First-principles data

According to DFT-PBE, Bi3AlO6 (Imm2) has a theoretical smallest valence-to-conduction band gap at the same k-point of 1.705 eV.

When unstrained LaAlO3 (perovskite, R-3c) is measured, the band gap is 5.6 eV. At the revPBE level, cubic perovskite lanthanum aluminate (+2% [001] uniaxial strain) shows a theoretical smallest valence-to-conduction band gap at the same k-point of 3.316 eV.

According to LAK, Ca2CdGeO5 (Pmm2) (applied [100]–[001] shear of +3%) has a theoretical smallest valence-to-conduction band gap at the same k-point of 2.092 eV.

At the DFT (LDA) level, Y3Sc2InN6 (Cm) (-2.25% (010) biaxial strain, out-of-plane dimension fixed) shows a theoretical smallest valence-to-conduction band gap at the same k-point of 0.797 eV.

At the HSE06@PBE level, KLaZr2O6 (Pmm2) shows a theoretical smallest valence-to-conduction band gap at the same k-point of 5.643 eV.

According to HSE06@PBE, MgSnS2 (P4/nmm) (under 2 GPa) has a theoretical smallest valence-to-conduction band gap at the same k-point of 1.772 eV.

According to DFT-PBEsol, Li4NBr (P-43m) has a theoretical smallest valence-to-conduction band gap at the same k-point of 0.735 eV.

At the PBE+D3 level, CdZn2O3 (Immm) shows a theoretical smallest valence-to-conduction band gap at the same k-point of 0.769 eV.

According to PBE+D3(BJ), KAsO3 (Fd-3m) (at 12 GPa) has a theoretical smallest valence-to-conduction band gap at the same k-point of 1.054 eV.

At the PBE0@PBE level, ordered LiTa0.5Nb0.5O3 (Pmm2) shows a theoretical smallest valence-to-conduction band gap at the same k-point of 4.651 eV.

Experiment gives unstrained BaTiO3 (Pm-3m) a band gap of 3.41 eV (thermal gap from high-temperature equilibrium conductivity (above 600 C), conductivity minimum vs PO2). At the LDA+U level, cubic perovskite barium titanate ((001) in-plane biaxial strain of -1.6%) shows a theoretical smallest valence-to-conduction band gap at the same k-point of 2.307 eV.

According to HSE06@PBE, antifluorite sodium selenide ((110) in-plane biaxial strain of +1%) has a theoretical smallest valence-to-conduction band gap at the same k-point of 2.886 eV.

At the DFT-HSE06 level, a sheet of HfSSe shows a theoretical smallest valence-to-conduction band gap at the same k-point of 2.411 eV.

According to r2SCAN+D3(BJ), Ge2S3Se (P3m1) has a theoretical smallest valence-to-conduction band gap at the same k-point of 0.930 eV.

At the HSE06@PBE level, Si2GeO6 (C2) (+1% [010] uniaxial strain) shows a theoretical smallest valence-to-conduction band gap at the same k-point of 6.778 eV.

According to DFT-HSE06, Ga3Al3P5As (P3m1) (using the In3Al3P5As cell parameters) has a theoretical smallest valence-to-conduction band gap at the same k-point of 1.640 eV.

At the HSE06@PBE level, SnSi4C5 (P3m1) (+1.5% biaxial strain in the (0001) plane, other dimensions held) shows a theoretical smallest valence-to-conduction band gap at the same k-point of 3.457 eV.

At the DFT-PBEsol level, ordered Cd0.5Zn0.5SnO3 (R3) shows a theoretical smallest valence-to-conduction band gap at the same k-point of 1.278 eV.

According to DFT (LDA), SrPbAsI (Pmm2) (at 0.5 GPa) (remark: doubtful: the gap is so narrow that the bands may be crossed or inverted) has a theoretical smallest valence-to-conduction band gap at the same k-point of 0.934 eV.

In the lab, BaZrO3 (Pm-3m) shows a smallest direct gap of 5.3 eV (cubic perovskite, Γ-Γ). At the DFT-PBEsol level, cubic barium zirconate (Pm-3m) shows a theoretical smallest valence-to-conduction band gap at the same k-point of 3.328 eV.

At the DFT-PBEsol level, PbZnTe2 (P-4m2) (using the HgZnTe2 cell parameters) (remark: doubtful: the gap is so narrow that the bands may be crossed or inverted) shows a theoretical smallest valence-to-conduction band gap at the same k-point of 1.223 eV.

At the DFT (LDA) level, AlOI (aluminum oxyiodide) (Pmmn) shows a theoretical smallest valence-to-conduction band gap at the same k-point of 2.051 eV.

According to HSE06@PBE, a 2D sheet of CaSnO2 (both in-plane lattice constants changed by -0.8%) has a theoretical smallest valence-to-conduction band gap at the same k-point of 2.764 eV.

According to DFT-HSE06, YScGa2N4 (Cm) (under 6 GPa) has a theoretical smallest valence-to-conduction band gap at the same k-point of 2.531 eV.